Computed values

When Ag<sub>2</sub>Cl<sub>2</sub>HgS [Cmc2<sub>1</sub>, #36] is calculated with r²SCAN+rVV10 shifted to the HSE06 gap, the refractive index along the a axis at 589 nm is 2.26, the n<sub>b</sub>(589 nm) is 2.30 and the index of refraction for c-polarized light (589 nm) is 2.28.
When Rb<sub>2</sub>Se<sub>2</sub>TeTi [C2/m, #12] is calculated with r²SCAN+rVV10, the Te 5p orbital occupancy per atom is 4.8, the occupied Te 5p band centre relative to the VBM is -0.83 eV, the Se 4p orbital occupancy per atom is 4.8 and the occupied Se 4p band centre relative to the VBM is -1.83 eV.
We ran DFT-HSE06 on Bi2Cr3O8 [P63mc] and found that its calculated energy band gap is 0.3 eV.
We ran DFT-r2SCAN on Al<sub>4</sub>Ca [I4/mmm, #139] and found that its formation energy from the elements is -0.2 eV per atom.
When La2Cu4GaAl [P-3m1] is calculated with DFT-r2SCAN, the ħω_p (intraband, unscreened) is 4.27 eV, the lowest bare plasma energy over all polarisations is 3.16 eV, the first (lowest) plasmon energy is 12.43 eV, the plasmonic FOM (−Re ε/Im ε) at 633 nm is 0.53, the total solar absorptance of an opaque surface is 37 % and the visible transmittance T<sub>vis</sub> at a film thickness of 10 nm is 35 %.
We ran DFT-r2SCAN on AgGa<sub>2</sub>Sr [R-3m, #166] and found that its ε<sub>2</sub> at 0.5 eV excluding the intraband (Drude) term is 38, its ε<sub>2</sub> at 0.75 eV excluding the intraband (Drude) term is 52, its ε<sub>2</sub> at 1 eV excluding the intraband (Drude) term is 25, its ε<sub>2</sub> at 1.25 eV excluding the intraband (Drude) term is 16, its ε<sub>2</sub> at 1.5 eV excluding the intraband (Drude) term is 13 and its ε<sub>2</sub> at 2 eV excluding the intraband (Drude) term is 9.0.
We ran DFT-r2SCAN on Ba<sub>3</sub>O<sub>9</sub>Sn<sub>2</sub>Ti [P-3m1, #164] and found that its effective mass of conduction electrons within the a–b plane is 0.66 mₑ and its electron m* (∥ c) is 0.78 mₑ.
We ran r²SCAN+rVV10 on KTlHgSnTe4 [I222] and found that its conduction-band effective mass is 0.26 mₑ.
When Na<sub>2</sub>O<sub>6</sub>PbRh<sub>2</sub> [C2/m, #12] is calculated with DFT-r2SCAN, the O 2p orbital occupancy per atom is 4.9 and the occupied O 2p band centre relative to the VBM is -3.75 eV.
We ran DFT-r2SCAN on AgGa<sub>4</sub>Zn [P2/c, #13] and found that its real part of the relative permittivity at 633 nm is -29 and its imaginary part of the dielectric function at 633 nm is 31.
We ran r²SCAN+rVV10 shifted to the HSE06 gap on Ca<sub>2</sub>OP<sub>2</sub>Ra<sub>2</sub> [I4/mmm, #139] and found that its n<sub>o</sub>(589 nm) is 2.89 and its index of refraction for c-polarized light (589 nm) is 2.86.
We ran DFT-r2SCAN on Ir<sub>4</sub>La<sub>3</sub>Sn<sub>4</sub> [I-43m, #217] and found that its C11 is 149 GPa, its C12 is 110 GPa and its C44 is 50.2 GPa.
When Pd<sub>9</sub>Ta<sub>2</sub>Zn [P4/mmm, #123] is calculated with DFT-r2SCAN, the ratio of absorption cross-section to particle volume for a small sphere suspended in water at wavelengths of 400 to 700 nm is 8.5 μm²/μm³ and the ratio of absorption cross-section to particle volume for a small sphere suspended in water at wavelengths of 700 to 1350 nm is 2.1 μm²/μm³.
We ran r²SCAN+rVV10 on C<sub>12</sub>H<sub>18</sub>BBrN<sub>3</sub>P [P-1, #2] and found that its distance to the convex hull is 291 meV atom⁻¹, its E<sub>coh</sub> per atom is 4.49 eV per atom and its density ρ is 1.50 g/cc.
We ran DFT-r2SCAN on InNb<sub>6</sub>Sn [Pm-3, #200] and found that its local magnetic moment on Nb is 0.10 μ_B.
When C<sub>12</sub>H<sub>10</sub>B<sub>2</sub>N<sub>2</sub>O<sub>2</sub> [P2<sub>1</sub>/c, #14] is calculated with r²SCAN+rVV10 shifted to the HSE06 gap, the energy at which direct absorption first reaches 1 per micrometre is 4.09 eV, the calculated optical absorption onset relative to E<sub>g</sub> is 0.00 eV, the energy at which direct absorption first reaches 10 per micrometre is 4.12 eV, the direct contribution to the absorption coefficient at 589 nm is 0.00 per μm and the ideal solar cell efficiency for a 0.5 μm thick absorber with direct absorption only is 0.0 %.